DFT results

According to a collision-limit estimate on PBE0-D3(BJ), the gas-phase reaction AlCl(NH2)2 → Al(NH2)2 + Cl (remark: not checked against measurements) has an upper-bound log10 k(p→∞) at 200 °C, with k in s⁻¹ of -37.9, an upper-bound log10 k(p→∞) at 300 °C, with k in s⁻¹ of -28.4 and an upper-bound log10 k(p→∞) at 400 °C, with k in s⁻¹ of -21.7.

According to CCSD(T)//ωB97X-D3(BJ), electron-impact ion-pair formation from gas-phase IrH(CO)3 giving Ir(CO)3⁺ and H⁻ (remark: not checked against measurements) has a thermodynamic threshold energy at 0 K of 10.27 eV.

At the scalar-relativistic PBE0 level, a neutral Mn atom interacting with a neutral Se atom in vacuum (lowest electronic state found, relative to the separated-atom limit) (remark: not checked against measurements) shows a two-body interaction energy at 2 Å separation of -2.423 eV.

According to rev-vdW-DF2//r2SCAN+rVV10, the etch step NF3(g) → F (on 2 Hf) + NF2 (on 1 Hf) (NF3 breaking its N-F bond) on bare m-HfO2(001) surface (1.06 nm² supercell) (remark: not checked against measurements; its electronic state is in doubt; the surface is metastable, as it has a lower form) has a ΔE_rxn (separated reactants → product) of -0.78 eV.

At the detailed balance with unit sticking on r2SCAN+rVV10//rev-vdW-DF2 level, SiH2Cl2 adsorbed on Si-terminated tetragonal WSi2(112) (remark: the same calculation in rev-vdW-DF2 missed its lab check on binding energies) shows a log10 of the rate constant for desorption in s⁻¹ at 200 °C of 12.1, a log10 of the rate constant for desorption in s⁻¹ at 300 °C of 12.6 and a log10 of the rate constant for desorption in s⁻¹ at 400 °C of 12.9.

According to r2SCAN+rVV10, wurtzite AlN with Ga on 8.33% of the cation sites and La on 8.33% of the cation sites (stress-free, one quasi-random Al40Ga4La4N48 cell) has an average QTAIM atomic charge of Al of 2.49 e, an average QTAIM atomic charge of Ga of 1.63 e, an average QTAIM atomic charge of La of 1.78 e and an average QTAIM atomic charge of N of -2.36 e.

At the r2SCAN+rVV10 level, polar orthorhombic (Pca21) HfO2 with Ca on 3.12% of the cation sites and compensating vacancies on 1.56% of the O sites ((111) film at -3% biaxial strain, one quasi-random Hf31CaO63 cell) shows a density ρ of 10.621 g/cm³ and an effective polar optical phonon frequency of 321 cm-1.

At the LAK on r2SCAN geometries level, an O atom (neighbours Zn at 1.94 Å (which has 3 O), Zn at 1.97 Å (4 O), Zn at 2.05 Å (4 O), Zn at 2.14 Å (4 O); 2.52 Å from the defect) at interstitial H (charge 0; as H on metal; nearest metals Zn at 1.7 Å, Zn at 1.7 Å, Zn at 2.4 Å, Ga at 3.0 Å and Ga at 3.3 Å) in amorphous Ga-Zn oxide (Ga:Zn = 1:5) (remark: a learned potential made the glass; this form is never the stable one in HSE06) shows an A_iso(¹⁷O) of -39.9 MHz, a smallest-magnitude ¹⁷O A-tensor principal component of -14.3 MHz, a ¹⁷O hyperfine principal value (intermediate in magnitude) of -15.2 MHz and a ¹⁷O hyperfine principal value (largest in magnitude) of -90.3 MHz.

At the r²SCAN level, B substituting for Si at the metastable form of the coincidence interface of tetragonal MoSi2(110) with O-terminated α-quartz SiO2(0001) (1 solute per 1.59 nm², 9:7 surface unit cell match, twist angle 19°, SiO2 strain 4.4% and 4%) (remark: not checked against measurements; an idealized interface, with no sites tried inside the SiO2; the partner has distorted; the clean interface may be only metastable; the host has moments that may be an artifact; a lower, rearranged form isn't counted; the conductor would break within itself first; the fracture surfaces are metastable; the bare oxygen-rich face may have a lower form) shows a substitutional-solute segregation energy to the MoSi2 fracture surface from bulk MoSi2 (negative for favorable segregation) of -1.28 eV.

According to r2SCAN+rVV10, a single Ru adatom on one layer of pseudomorphic Mo on Ta(110) (remark: not checked against measurements; the added element's arrangement is assumed) has a minimum activation energy for surface diffusion by hopping of 0.779 eV and an energy barrier for the exchange mechanism with a surface atom of 1.134 eV.

According to ωB97M-V/C-PCM//B3LYP-D4, the aqueous cleavage of the Ga-N bond of Ga(OH)2(H2O)-NHGa(OH)2(H2O) (a cluster model of GaN) by oxalic acid (1 M etchant, 3 more waters treated explicitly, bond from the metal to the incoming group forms first) (remark: this method missed its lab check; no saddle was found, so a constrained structure stands in for it; includes the metal's uptake of water; the metal may hold too few waters; forms with a further bridge, which can be much lower, were left out) has a ΔG‡ for Ga-N bond cleavage via TS3 measured from the separated reactants at 25 °C of 1.0 kJ/mol.

According to LAK + Boltzmann transport with a constant mean free path, rhombohedral InPbRh3S2 (space group R-3m) (r2SCAN-optimized geometry) (remark: not checked against measurements) has a transverse orbital magnetoresistance Δρ/ρ at Bλ = 100 T nm (averaged over three axes) of 1.6 %, a transverse orbital magnetoresistance Δρ/ρ at Bλ = 1000 T nm (averaged over three axes) of 66 %, a longitudinal orbital MR (three-axis average, field × mean free path = 100 T nm) of 0.50 % and a longitudinal orbital MR (three-axis average, field × mean free path = 1000 T nm) of 9.0 %.

According to r²SCAN, an O atom (of a hydroxyl; neighbours Ga at 1.94 Å (which has 5 O), In at 2.26 Å (7 O); H at 0.975 Å; 0.97 Å from the defect) at interstitial H (charge -1; as a hydroxyl; nearest metals Ga at 2.4 Å, In at 2.6 Å, Zn at 2.7 Å, In at 2.7 Å and In at 2.9 Å) in amorphous InGaZnO_x (In/Ga/Zn molar ratio 3/1/2) (remark: such values missed their lab check; a learned potential made the glass; metals trap two of the electrons, and in HSE06 such forms are almost never as stable as charge +1; includes a lasting rearrangement of the glass) has a ¹⁷O quadrupolar coupling constant C_Q of -6.52 MHz and an electric-field-gradient (EFG) asymmetry η of 0.84.

At the r²SCAN level, an In atom (with a share of the trapped electrons; neighbours O at 2.15, 2.19 and 2.35 Å; H at 2.09 Å; nearest metal In at 2.75 Å; 1.44 Å from the defect) at an O vacancy holding one H (charge -1; as H on metal; the missing O was bonded to 3 In; nearest metals In at 1.4 Å, In at 2.1 Å, In at 2.3 Å, Zn at 2.9 Å and Zn at 3.3 Å) in amorphous InGaZnO_x (In/Ga/Zn molar ratio 4/2/3) (remark: such values missed their lab check, which had only other elements; a learned potential made the glass; it may ionize in a larger cell; metals trap two of the electrons, and in HSE06 such forms are almost never as stable as charge +1) shows a ¹¹⁵In C_Q of 181 MHz and an electric-field-gradient (EFG) asymmetry η of 0.73.

At the r²SCAN level, an O atom (bonded to 3 Ga; 3.01 Å from the defect) at an O vacancy (charge +2; the missing O was bonded to 3 Ga; nearest metals Ga at 2.4 Å, Ga at 2.5 Å, Ga at 2.6 Å, Ga at 3.5 Å and Ga at 3.5 Å) in Ga2O3 (amorphous) (remark: not checked against measurements; a learned potential made the glass; includes a lasting rearrangement of the glass; without the cell's charged background, about 0.2 eV higher per unit of positive charge; with the core hole its sign may differ) shows an initial-state oxygen 1s core-electron binding energy minus its mean value in the film without defects of 0.05 eV and an initial-state chemical shift of the O 1s XPS binding energy from the same atom's defect-free value of 0.02 eV.

At the HSE06 + one-dimensional multiphonon theory level, a Ge interstitial defect (Ge_i) in diamond cubic Si (space group Fd-3m) (net magnetization 0 μB (q = +2), 1 μB (q = +1)) (remark: one charge is never the lowest (negative U); other routes probably dominate; such values missed their lab check badly, and real capture can be far faster) shows a σ_p(T = 300 K) for direct multiphonon capture of a hole at a defect of charge +1 of 8.6e-21 cm², a σ_p(T = 150 K) for direct multiphonon capture of a hole at a defect of charge +1 of 8.5e-24 cm², a σ_p(T = 450 K) for direct multiphonon capture of a hole at a defect of charge +1 of 1.7e-19 cm², a direct multiphonon rate coefficient for hole capture at room temperature into the defect with initial charge q = +1 of 1.3e-13 cm³/s and an apparent activation energy E_σ for hole capture at charge +1, from the cross-section near 300 K of 0.22 eV.